Calculated properties

ordered SnSe$_{0.75}$Te$_{0.25}$, nanosheet, in-plane ε$_{xx}$ = ε$_{yy}$ = +0.75% by SCAN+rVV10 → ionisation energy 4.60 eV
cadmium(II) bromide, nanosheet, in-plane uniaxial ε = -1%, ⊥ shortest lattice translation by PBEsol → ionisation energy 7.13 eV
BiSbS$_{3}$, nanosheet by PBEsol → ionisation energy 5.89 eV
Sn2SeTe, sheet by LDA → ionisation energy 4.54 eV
ordered BiOCl$_{0.5}$Br$_{0.5}$, nanosheet, in-plane ε$_{xx}$ = ε$_{yy}$ = -2% by HSE06 (remark: doubtful) → ionisation energy 7.92 eV
InGa$_{2}$TeSe$_{2}$, nanosheet, in-plane uniaxial ε = +3%, ⊥ shortest lattice translation by SCAN (remark: doubtful) → ionisation energy 5.43 eV
GaB$_{3}$N$_{2}$P$_{2}$, nanosheet by HSE06 (remark: doubtful) → ionisation energy 5.80 eV
GeBiSbSe$_{4}$, nanosheet by HSE06 (remark: doubtful) → ionisation energy 6.04 eV
ScAlCl$_{6}$, nanosheet, in-plane ε$_{xx}$ = ε$_{yy}$ = +0.75% by r²SCAN → ionisation energy 8.45 eV
ordered In$_{0.75}$Ga$_{0.25}$Te, nanosheet, +0.75% uniaxial strain along the shortest lattice vector by HSE06@PBE → ionisation energy 5.70 eV
InSe, sheet, +1.6% uniaxial strain along a shortest lattice vector, other dimensions held by vdW-DF-C09 → ionisation energy 5.83 eV
GeBiSbTe4, atomically thin sheet, isotropic in-plane strain of +2.4% by r²SCAN (remark: doubtful) → ionisation energy 5.50 eV
ordered PtS$_{0.5}$Se$_{1.5}$, nanosheet, keeping the Ge$_{2}$SSe$_{3}$ lattice by r²SCAN (remark: doubtful) → ionisation energy 6.01 eV
ScGeBiTe4, sheet, +0.75% biaxial strain in its plane by PBEsol (remark: doubtful) → ionisation energy 5.73 eV
zirconium diselenide, nanosheet by r²SCAN → ionisation energy 6.02 eV
InSiTe$_{3}$, nanosheet, in-plane ε$_{xx}$ = ε$_{yy}$ = +1.5% by PBEsol → ionisation energy 5.33 eV
vanadium(III) chloride, nanosheet, keeping the TiCl$_{3}$ lattice by r²SCAN → ionisation energy 6.72 eV
Pb2SeTe, sheet by r²SCAN (remark: doubtful) → ionisation energy 4.65 eV
Sn$_{2}$HfS$_{6}$, nanosheet, keeping the Sn$_{2}$PtS$_{6}$ lattice by r²SCAN → ionisation energy 6.92 eV
Mo2S3Te, sheet by WC (remark: doubtful) → ionisation energy 5.95 eV
GST124, nanosheet by PBEsol (remark: doubtful) → ionisation energy 5.03 eV
vanadium(III) oxide chloride, nanosheet, in-plane ε$_{xx}$ = ε$_{yy}$ = +1.2% by HSE06 (remark: doubtful: this k-mesh is coarse for a metal) → ionisation energy 7.28 eV
BiSbTe$_{3}$, nanosheet by LDA → ionisation energy 5.31 eV
ordered W$_{0.5}$Mo$_{0.5}$O$_{3}$, nanosheet, in-plane ε$_{xx}$ = ε$_{yy}$ = +1% by PBEsol (remark: doubtful) → ionisation energy 8.87 eV
HfZrTi2Se8, sheet, +1% uniaxial strain in its plane, at right angles to a shortest lattice vector, other dimensions held by MS2 → ionisation energy 5.56 eV
ordered GeS$_{1.5}$Se$_{0.5}$, nanosheet, keeping the Sn$_{2}$S$_{3}$Se lattice by LDA → ionisation energy 6.75 eV
CrAsS4, sheet, on the lattice of CrPS4 by PBEsol → ionisation energy 5.60 eV
SnS2, sheet by PBEsol → ionisation energy 6.73 eV
CrOCl, sheet, +1% uniaxial strain in its plane, at right angles to a shortest lattice vector, other dimensions held by PBEsol+U → ionisation energy 6.93 eV
zirconium triselenide, nanosheet, in-plane ε$_{xx}$ = ε$_{yy}$ = +4.8% by LDA → ionisation energy 5.69 eV
CoCrS$_{2}$Br$_{2}$, nanosheet, +1% uniaxial strain along the shortest lattice vector by HSE06 → ionisation energy 6.64 eV
ordered In$_{0.5}$Ga$_{0.5}$S$_{0.5}$Se$_{0.5}$, nanosheet, in-plane ε$_{xx}$ = ε$_{yy}$ = -0.75% by r²SCAN (remark: doubtful) → ionisation energy 5.72 eV